We ran PBE on ordered NiGa0.5Al0.5 (No. 123) (ε_biax = +2% in the (110) plane) and found that its average DOS within approximately ±0.2 eV of the Fermi level is 0.442 states/eV per atom, its Fermi-surface average of vF is 6.653 10⁵ m/s, its energy difference ΔE with respect to the unstrained lattice is 4.209 meV per atom and its half-trace of the in-plane stress tensor (compression negative) is 2.702 GPa.

We ran AM05 on ThCr2Si2-type LaPd2As2 (ε_biax = +1.5% in the (001) plane) and found that its average DOS within approximately ±0.2 eV of the Fermi level is 0.324 states/eV per atom.

We ran LDA on Cd2SeTe (R-3m) and found that its average DOS within approximately ±0.2 eV of the Fermi level is 0.350 states/eV per atom and its Fermi-surface average of vF is 4.718 10⁵ m/s.

We ran PBE+D3(BJ) on InAlTe3 (No. 194) (remark: doubtful) and found that its average DOS within approximately ±0.2 eV of the Fermi level is 0.129 states/eV per atom.

When 1T-TiSe2 (No. 164) (2 GPa) is calculated with PBE, the average DOS within approximately ±0.2 eV of the Fermi level is 0.307 states/eV per atom, the Fermi-surface average of vF is 3.927 10⁵ m/s and the enthalpy with the P42/nmc phase taken as zero is -350.8 meV per atom.

When MnFePtPd5 (Pmmm) is calculated with PBE, the average DOS within approximately ±0.2 eV of the Fermi level is 0.721 states/eV per atom, the spin polarization near the Fermi level is -10.04 % and the maximum spin magnetic moment on a single atom is 3.768 Bohr magnetons.

When Ag2Y (No. 227) (cell parameters taken from Li2Y) is calculated with PBEsol, the average DOS within approximately ±0.2 eV of the Fermi level is 0.850 states/eV per atom.

When InBSbAs (No. 156) is calculated with PBEsol, the average DOS within approximately ±0.2 eV of the Fermi level is 0.407 states/eV per atom and the Fermi-surface average of vF is 7.550 10⁵ m/s.